Simulation summary

compound; case; theory; density of states within about 0.4 eV of the Fermi level [states/eV per atom]
HfZr₂Se₃Te₃; As dopant on a Te site (As_Te) (site 3 of 3) in a sheet, substitution level 1/9; HSE06 hybrid DFT; 0.105